crystal; space group; system; functional; remark; result
Mo; Im-3m; in compression along [100], other stresses relaxed; r²SCAN; -; "transverse strain along [010] at 10.5% compressive strain 3.7 %; transverse strain along [010] at 12% compressive strain 4.8 %"
GaN; P63mc; wurtzite structure, under a constant hydrostatic pressure of 8 GPa, in tension along [2-1-10], other stresses relaxed, stress and strain counted from the hydrostatic state; r²SCAN; -; "transverse strain perpendicular to the loading direction and to [0001] at 1% tensile strain -0.4 %; transverse strain perpendicular to the loading direction and to [0001] at 2.5% tensile strain -0.9 %; transverse strain perpendicular to the loading direction and to [0001] at 5% tensile strain -1.9 %; transverse strain perpendicular to the loading direction and to [0001] at 7.5% tensile strain -2.9 %; transverse strain perpendicular to the loading direction and to [0001] at 10% tensile strain -4.0 %; transverse strain perpendicular to the loading direction and to [0001] at 12.5% tensile strain -5.0 %"
SiO₂; P3₁21; trigonal α-quartz lattice, stretched along [0001], other strains unconstrained; r²SCAN; past the first instability in r2SCAN; transverse strain ε_[21̄1̄0] under an applied tensile strain of 47.5% -11.4 %
TaN; P6̄m2; WC prototype, [21̄1̄0] compression, all other stresses zero; r²SCAN; -; "transverse strain along [0001] at 12% compressive strain 2.0 %; transverse strain along [0001] at 14% compressive strain 2.4 %; transverse strain along [0001] at 16% compressive strain 2.9 %; transverse strain along [0001] at 18% compressive strain 3.3 %; transverse strain along [0001] at 20% compressive strain 3.9 %"
Al; Fm3̄m; [100] compression with full transverse and shear relaxation; r²SCAN; -; "transverse strain along [010] at 11.2% compressive strain 5.0 %; transverse strain along [010] at 12% compressive strain 5.6 %; transverse strain along [010] at 12.5% compressive strain 5.9 %; transverse strain along [010] at 13% compressive strain 6.4 %; transverse strain along [010] at 14% compressive strain 7.2 %"
CdTe; F4̄3m; under uniaxial tension along [110], all other stress components relaxed; r²SCAN; -; "transverse strain ε_[001] under an applied tensile strain of 1% -0.7 %; transverse strain ε_[001] under an applied tensile strain of 2.5% -1.7 %; transverse strain ε_[001] under an applied tensile strain of 5% -3.5 %; transverse strain ε_[001] under an applied tensile strain of 7.5% -5.5 %; transverse strain ε_[001] under an applied tensile strain of 10% -7.6 %; transverse strain ε_[001] under an applied tensile strain of 12.5% -9.8 %"
AlN; P6₃mc; ordered alloy formed by replacing 1 out of every 4 Al atoms with Sc, B4 parent lattice, cell formula Al₃ScN₄, cell symmetry P3m1, total charge 0, complete (0001) planes of Sc, [0001] tensile test under uniaxial stress conditions; r²SCAN; -; "transverse strain ε_[21̄1̄0] under an applied tensile strain of 1% -0.3 %; transverse strain ε_[21̄1̄0] under an applied tensile strain of 2.5% -0.6 %; transverse strain ε_[21̄1̄0] under an applied tensile strain of 5% -1.1 %; transverse strain ε_[21̄1̄0] under an applied tensile strain of 7.5% -1.4 %; transverse strain ε_[21̄1̄0] under an applied tensile strain of 10% -1.7 %; transverse strain ε_[21̄1̄0] under an applied tensile strain of 12.5% -1.9 %"
IrO2; P42/mnm; rutile-type structure, in tension along [100], other stresses relaxed; r²SCAN; run without spin, though a magnetic state lies lower at the highest stress; "transverse strain ε_[010] under an applied tensile strain of 15% -11.4 %; transverse strain ε_[010] under an applied tensile strain of 17.5% -13.0 %; transverse strain ε_[010] under an applied tensile strain of 20% -14.4 %; transverse strain ε_[010] under an applied tensile strain of 22.5% -15.7 %; transverse strain ε_[010] under an applied tensile strain of 25% -16.8 %; transverse strain ε_[010] under an applied tensile strain of 27.5% -18.0 %"
Ge; Fd3̄m; uniaxial tension along [100] superimposed on a constant hydrostatic tensile stress of 2 GPa, other stress components relaxed, stress and strain relative to the hydrostatic state; r²SCAN; -; "transverse strain perpendicular to the loading direction and to [010] at 1% tensile strain -0.2 %; transverse strain perpendicular to the loading direction and to [010] at 2.5% tensile strain -0.5 %; transverse strain perpendicular to the loading direction and to [010] at 5% tensile strain -1.0 %; transverse strain perpendicular to the loading direction and to [010] at 7.5% tensile strain -1.4 %; transverse strain perpendicular to the loading direction and to [010] at 10% tensile strain -1.6 %; transverse strain perpendicular to the loading direction and to [010] at 12.5% tensile strain -1.9 %"
TiN; Fm3̄m; [111] compression with full transverse and shear relaxation; r²SCAN; -; "strain perpendicular to both the compression axis and [11̄0] at 21% axial shortening 8.2 %; strain perpendicular to both the compression axis and [11̄0] at 22% axial shortening 8.9 %"
InP; F-43m; in tension along [100], other stresses relaxed; r²SCAN; -; "transverse strain perpendicular to the loading direction and to [010] at 1% tensile strain -0.4 %; transverse strain perpendicular to the loading direction and to [010] at 2.5% tensile strain -0.9 %; transverse strain perpendicular to the loading direction and to [010] at 5% tensile strain -1.7 %; transverse strain perpendicular to the loading direction and to [010] at 7.5% tensile strain -2.4 %; transverse strain perpendicular to the loading direction and to [010] at 10% tensile strain -3.1 %; transverse strain perpendicular to the loading direction and to [010] at 12.5% tensile strain -3.7 %"
Cu; Fm-3m; under a constant hydrostatic tension of 2 GPa, in tension along [100], other stresses relaxed, stress and strain counted from the hydrostatic state; r²SCAN; past the first instability in r2SCAN; "transverse strain ε_[010] under an applied tensile strain of 25.6% -5.5 %; transverse strain ε_[010] under an applied tensile strain of 26.2% -5.6 %; transverse strain ε_[010] under an applied tensile strain of 27.5% -5.6 %; transverse strain ε_[010] under an applied tensile strain of 30% -5.8 %; transverse strain ε_[010] under an applied tensile strain of 32.5% -6.0 %; transverse strain ε_[010] under an applied tensile strain of 35% -6.1 %"
GaAs; F4̄3m; ordered alloy formed by replacing 1 out of every 8 Ga atoms with Si, Ga₇SiAs₈ (F4̄3m), uncharged cell, stretched in the [111] direction with all other strains free to relax; r²SCAN; -; "transverse strain perpendicular to the loading direction and to [11̄0] at 15% tensile strain -2.1 %; transverse strain perpendicular to the loading direction and to [11̄0] at 17.5% tensile strain -2.2 %; transverse strain perpendicular to the loading direction and to [11̄0] at 18.8% tensile strain -2.2 %; transverse strain perpendicular to the loading direction and to [11̄0] at 20% tensile strain -2.2 %"
Ru; P6₃/mmc; [0001] compression with full transverse and shear relaxation; r²SCAN; -; "transverse strain along [21̄1̄0] at 12% compressive strain 5.3 %; transverse strain along [21̄1̄0] at 14% compressive strain 7.0 %; transverse strain along [21̄1̄0] at 16% compressive strain 9.1 %; transverse strain along [21̄1̄0] at 18% compressive strain 12.3 %"
Si; Fd3̄m; uniaxial tension along [111] superimposed on a constant hydrostatic pressure of 8 GPa, other stress components relaxed, stress and strain relative to the hydrostatic state; r²SCAN; -; "transverse strain ε_[11̄0] under an applied tensile strain of 15% -2.6 %; transverse strain ε_[11̄0] under an applied tensile strain of 17.5% -2.9 %; transverse strain ε_[11̄0] under an applied tensile strain of 20% -3.2 %; transverse strain ε_[11̄0] under an applied tensile strain of 22.5% -3.7 %; transverse strain ε_[11̄0] under an applied tensile strain of 25% -4.2 %; transverse strain ε_[11̄0] under an applied tensile strain of 27.5% -4.7 %"
MoSi₂; I4/mmm; C11b-type structure, compressive loading in the [100] direction, uniaxial stress state; r²SCAN; -; "transverse strain along [010] at 0.8% compressive strain 0.2 %; transverse strain along [010] at 2% compressive strain 0.5 %; transverse strain along [010] at 4% compressive strain 1.1 %; transverse strain along [010] at 6% compressive strain 1.6 %; transverse strain along [010] at 8% compressive strain 2.2 %; transverse strain along [010] at 10% compressive strain 3.0 %"
SiC; F-43m; in tension along [110], other stresses relaxed; r²SCAN; -; "transverse strain perpendicular to the loading direction and to [001] at 15% tensile strain 0.8 %; transverse strain perpendicular to the loading direction and to [001] at 17.5% tensile strain 0.9 %; transverse strain perpendicular to the loading direction and to [001] at 20% tensile strain 1.0 %; transverse strain perpendicular to the loading direction and to [001] at 22.5% tensile strain 1.1 %; transverse strain perpendicular to the loading direction and to [001] at 25% tensile strain 1.1 %; transverse strain perpendicular to the loading direction and to [001] at 27.5% tensile strain 1.0 %"
CoSi2; Fm-3m; fluorite-type structure, under a constant hydrostatic tension of 2 GPa, in tension along [100], other stresses relaxed, stress and strain counted from the hydrostatic state; r²SCAN; "run without spin, though a magnetic state lies lower at the highest stress; past the first instability in r2SCAN"; "transverse strain perpendicular to the loading direction and to [010] at 30% tensile strain -7.6 %; transverse strain perpendicular to the loading direction and to [010] at 32.5% tensile strain -7.9 %; transverse strain perpendicular to the loading direction and to [010] at 35% tensile strain -8.2 %; transverse strain perpendicular to the loading direction and to [010] at 37.5% tensile strain -8.4 %; transverse strain perpendicular to the loading direction and to [010] at 40% tensile strain -8.6 %; transverse strain perpendicular to the loading direction and to [010] at 42.5% tensile strain -8.9 %"
NbN; Fm3̄m; under uniaxial tension along [111], all other stress components relaxed; r²SCAN; in r2SCAN the structure is unstable, or nearly so, even before it's strained; "transverse strain ε_[11̄0] under an applied tensile strain of 45% -8.7 %; transverse strain ε_[11̄0] under an applied tensile strain of 47.5% -8.8 %; transverse strain ε_[11̄0] under an applied tensile strain of 50% -9.0 %; transverse strain ε_[11̄0] under an applied tensile strain of 52.5% -9.1 %; transverse strain ε_[11̄0] under an applied tensile strain of 55% -9.2 %; transverse strain ε_[11̄0] under an applied tensile strain of 57.5% -9.2 %"
HfO₂; P2₁/c; baddeleyite, a < b < c, β = 100°, compressive load ∥ [010], other σ_ij = 0; r²SCAN; past the first instability in r2SCAN; transverse strain along [100] at 10% compressive strain 3.2 %
RuSi; Pm3̄m; under uniaxial tension along [100], all other stress components relaxed; r²SCAN; past the first instability in r2SCAN; "transverse strain ε_[010] under an applied tensile strain of 8.8% -2.0 %; transverse strain ε_[010] under an applied tensile strain of 10% -2.3 %; transverse strain ε_[010] under an applied tensile strain of 10.9% -2.7 %; transverse strain ε_[010] under an applied tensile strain of 12.5% -3.2 %; transverse strain ε_[010] under an applied tensile strain of 15% -4.2 %"
Ga₂O₃; C2/m; β-gallia structure, lattice parameters b < c < a, monoclinic angle 104°, compressed in the [100] direction with transverse and shear stresses relaxed; r²SCAN; -; "strain perpendicular to both the compression axis and [010] at 0.8% axial shortening 0.2 %; strain perpendicular to both the compression axis and [010] at 2% axial shortening 0.7 %; strain perpendicular to both the compression axis and [010] at 4% axial shortening 1.4 %; strain perpendicular to both the compression axis and [010] at 6% axial shortening 2.3 %; strain perpendicular to both the compression axis and [010] at 8% axial shortening 3.3 %; strain perpendicular to both the compression axis and [010] at 8.8% axial shortening 3.8 %"
WSi2; I4/mmm; C11b structure, under a constant hydrostatic pressure of 4 GPa, in tension along [100], other stresses relaxed, stress and strain counted from the hydrostatic state; r²SCAN; -; "transverse strain perpendicular to the loading direction and to [010] at 1% tensile strain -0.1 %; transverse strain perpendicular to the loading direction and to [010] at 2.5% tensile strain -0.3 %; transverse strain perpendicular to the loading direction and to [010] at 5% tensile strain -0.6 %; transverse strain perpendicular to the loading direction and to [010] at 7.5% tensile strain -0.9 %; transverse strain perpendicular to the loading direction and to [010] at 10% tensile strain -1.2 %; transverse strain perpendicular to the loading direction and to [010] at 12.5% tensile strain -1.4 %"
Ir; Fm-3m; under a constant hydrostatic pressure of 4 GPa, in tension along [100], other stresses relaxed, stress and strain counted from the hydrostatic state; r²SCAN; -; "transverse strain ε_[010] under an applied tensile strain of 1% -0.3 %; transverse strain ε_[010] under an applied tensile strain of 2.5% -0.7 %; transverse strain ε_[010] under an applied tensile strain of 5% -1.3 %; transverse strain ε_[010] under an applied tensile strain of 7.5% -1.8 %; transverse strain ε_[010] under an applied tensile strain of 10% -2.3 %"